Calculated properties

| crystal | space group | system | functional | remark | result |
|---|---|---|---|---|---|
| Sr$_{2}$TiOsO$_{6}$ | Fm$\bar{3}$m, no. 225 | neutral $\mathrm{V_{Os}}$ defect, cell size N$_{atoms}$ = 40 | rMS-RPBEl | - | density of electronic states g(E) within roughly 0.4 eV on either side of the Fermi level 0.458 states/eV per atom |
| AgAu$_{3}$Sn | C2/c, no. 15 | neutral $\mathrm{V_{Sn}}$ defect, cell size N$_{atoms}$ = 30 | PBEsol | - | density of electronic states g(E) within roughly 0.4 eV on either side of the Fermi level 0.307 states/eV per atom |
| MgZrAg | - | (110) surface slab, slab thickness of about 12 Å, indexed in the ordered cell, Ag atoms nearest the surface replaced with Au | HSE06 | - | computed electronic band gap 0.00 eV |
| anti-ReO3 cuprous nitride | - | $\mathrm{As_{Cu}}$ defect, 1 of 24 replaced | PET-OMAD-S (machine-learned potential) | - | substitution energy E$_{sub}$ 2.08 eV |
| Zr$_{2}$Pt$_{2}$GaSb(110) surface | I$\bar{4}$2d, no. 122 | film thickness 4.4 Å | PET-OMAD-S (machine-learned potential) | - | surface energy σ 1.65 J m⁻² |
| Ag$_{2}$Cu$_{3}$Al$_{2}$ | P3m1, no. 156 | - | optB88-vdW | doubtful: the k-mesh, or the interpolation on it, may be too coarse | density of electronic states g(E) within roughly 0.4 eV on either side of the Fermi level 0.250 states/eV per atom |
| TaVSi | Pnma, no. 62 | $\mathrm{Ga_{Si}}$ defect, 1 of 8 replaced | r2SCAN | - | cell parameter a 6.554 Å; unit cell dimension b 3.374 Å; c 7.903 Å; mean dopant-site bond length (CN = 9) 2.604 Å; atomic volume change ΔΩ/Ω$_{0}$ 0.627 % |
| Cd$_{2}$SeTe(100) surface | Pmn2$_{1}$, no. 31 | film thickness 6.7 Å | r2SCAN | - | E$_{vac}$ − E$_{CBM}$ 3.82 eV |